compound; symmetry; system; expt.; theory; remark; result
Cu2Ga2TeS3; C2; gap: HSE06, wavelength: 589, thickness: 500; -; r2SCAN+rVV10 with independent particles and HSE06's gap, at long wavelengths; -; "long-wave refractive index by independent particles 2.76; long-wave birefringence by independent particles 0.012"
lanthanum magnesium phosphide (LaMg2P2); P-3m1; -; -; r²SCAN; -; "density 3.72 g/cm³; energy above competing phases -13 meV/atom; cohesive energy 3.99 eV/atom; states at Fermi level 0.32 per eV per atom"
tantalum nitride (Ta5N6); P63/mcm; (0001)-oriented surface; -; GGA-PBEsol; -; surface energy 2.52 J/m2
Nb2NiSi2; P4/mbm; -; -; r²SCAN; -; volume 14.3 Å³/atom
pyrite-type CdSe2; Pa-3; -; -; AMSET without the carriers' screening of phonons (r2SCAN's bands fitted to HSE06's, with spin-orbit coupling); -; "mobility of electrons at 300 K by AMSET 38 cm²/(V s); peak power factor with electrons at 300 K by AMSET 13.2 μW/(cm K²); Seebeck coefficient with 10¹⁹ electrons per cm³ at 300 K by AMSET -355 μV/K; peak figure of merit with electrons at 300 K for an assumed lattice 0.32; mobility of electrons at 300 K by AMSET along the second-best axis 38 cm²/(V s); rate at which polar phonons scatter electrons in the pure crystal at 300 K 86.3 per ps"
lanthanum vanadium oxide (La3VO6); Cmc21; -; -; r2SCAN+U; the magnetic order is undecided; "largest atomic moment 1.44 μB; magnetisation 0.15 T; lead of parallel spins over the best other order 0.0 meV per magnetic atom"
barium neodymium telluride (Ba2Nd3Te6); C2/m; -; -; r2SCAN+rVV10; -; "density 5.66 g/cm³; energy above competing phases 27 meV/atom; states at Fermi level 0.31 per eV per atom"
erbium iron germanide (ErFe4Ge2); Pnnm; -; -; r²SCAN; -; "density 8.57 g/cm³; energy above competing phases 34 meV/atom; states at Fermi level 0.45 per eV per atom"
β-Mg2SiO4; -; (001)-oriented surface; -; r²SCAN; -; ionization energy 6.95 eV
intermetallic Rb3Ag3Bi2; R-3m; -; -; r2SCAN+rVV10; -; calculated least direct gap 1.50 eV
intermetallic V3Mn2Ru; P4/mmm; -; -; r2SCAN, with independent particles; -; "film's extinction coefficient k at 365 nm 3.32; film's refractive index n at 365 nm 3.64"
SiTe; Cmc21; -; -; optB86b-vdW; -; formation energy 0.03 eV/atom
Y2BeAlBO7; P21; -; -; r²SCAN; -; net magnetic moment 0.00 μB/atom
Cs2Mg2W3O12; P213; -; -; HSE06; -; "calculated least direct gap 6.40 eV; calculated band gap with spin-orbit coupling 6.38 eV"
beta-SnSe; -; -; -; r2SCAN+rVV10; -; net magnetic moment 0.00 μB/atom
K2PdC2; P-3m1; -; -; Meep, on r2SCAN with the gap of HSE06; -; "wire-grid extinction ratio at 248 nm 4.2 dB; wire-grid transmittance at 248 nm 33 %"
niobium boride (Nb3B4); Immm; -; -; r²SCAN; -; "depth of absorption at 30.4 nm by TDDFT 7.4 nm; depth of absorption at 58.4 nm by TDDFT 7.8 nm; reflectance at 30.4 nm by TDDFT 3.14 %; reflectance at 58.4 nm by TDDFT 38.1 %"
InGaO3 II; -; -; InGaO3 (β-Ga2O3 type, C2/m): band gap = 3.3 eV (approximate); G0W0@r2SCAN; -; "electrons' onset of fast impact ionisation by G0W0 11.72 eV; calculated band gap by G0W0, as the ionisation rates use it 3.72 eV; holes' onset of fast impact ionisation by G0W0 11.6 eV; lifetime of electrons 15 eV above the conduction bottom by G0W0 3.59 fs"
K2SrP4O12; I-4; (112)-oriented surface; -; r²SCAN; -; surface energy 0.40 J/m2
zirconium titanium tin nitride (ZrTi2SnN); Cmcm; -; -; r²SCAN; -; "density 6.60 g/cm³; energy above competing phases 66 meV/atom; cohesive energy 5.70 eV/atom; states at Fermi level 0.53 per eV per atom"
Cu5V2O10; P-1; -; -; r2SCAN+U; the magnetic order is undecided; "largest atomic moment 0.70 μB; magnetisation 0.00 T; lead of parallel spins over the best other order -19 meV per magnetic atom"
Cd5Te4S; Imm2; (110)-oriented surface; -; r2SCAN+rVV10; -; surface energy 0.51 J/m2
intermetallic ScTl; P4/mmm; -; -; r2SCAN, from the Fermi surface; -; mean plasma frequency 4.48 eV
Nd4As3Te; Cmmm; -; -; r²SCAN; -; phonon-limited resistivity at 300 K along the best direction in r2SCAN 22.30 μΩ cm